At the PBEsol barriers and modes in the five-frequency model level, solute Sb in host Cu (T = 360 °C, −0.8 GPa applied) (remark: positive pressure is hydrostatic tension) shows a log10 of the solute's D in cm²/s of -16.02. At the r²SCAN level, Ru2BeSi (space group Fm-3m) shows an energy of formation of -0.56 eV/atom. According to r²SCAN, F5 Na1 Pd1 Rb2 (space group #107) has an energy of formation of -2.42 eV/atom. At the GGA-PBE level, Ir6 P1 (space group #123) shows a net moment of 0.00 μB/atom. At the r²SCAN level, Co1 La1 Ni3 Zn1 (space group #187) shows a volume of 14.8 Å³/atom. At the r²SCAN level, F3 Li1 Pb1 (031) (space group #38) shows a surface energy of 0.45 J/m2. According to GGA-PBE, B1 Lu1 (space group #63) has an energy of formation of -0.41 eV/atom. At the GGA-PBE level, Cu4 Sn2 Th1 Zr1 (space group #187) shows an energy of formation of -0.33 eV/atom. According to r2SCAN+rVV10, HfV2C (space group P4/nmm) has a density of 9.04 g/cm³, an energy above competing phases of 59 meV/atom, a cohesive energy of 6.57 eV/atom and a states at Fermi level of 0.74 per eV per atom. According to GGA-PBEsol, 0.5 µm of GaAs, doped to 2e15 cm⁻³ has an energy above the binaries of 0.0 meV per atom. According to r²SCAN, the (10-1) surface of Ba2ZnPN (space group P21/m) has a semilocal ionisation energy of 1.98 eV and a semilocal electron affinity of 1.03 eV. According to PBEsol with the dimer method, Ga knocked out of GaAs at −1% strain has a barrier against return of 0.330 eV. At the GGA-PBE level, As3 Na1 Pa2 (0001) (space group #164) shows a work function of 2.24 eV. According to r²SCAN, As2 Ce1 Cu1 (space group #129) has a volume of 19.9 Å³/atom. According to a learned potential, on slabs that it relaxed and DFT didn't, Ga1 La1 Sb2 (space group #20) has a mean surface energy of the equilibrium shape, from slabs that a learned potential relaxed and DFT didn't of 0.89 J/m², a share of the equilibrium shape on its main form of face, from slabs that a learned potential relaxed and DFT didn't of 35 %, a flatness of the equilibrium shape, from slabs that a learned potential relaxed and DFT didn't of 1.02, an elongation of the equilibrium shape, from slabs that a learned potential relaxed and DFT didn't of 1.1 and a sphericity of the equilibrium shape, from slabs that a learned potential relaxed and DFT didn't of 0.95. At the r²SCAN level, Rh1 Si3 Y2 (space group #191) shows a net moment of 0.00 μB/atom.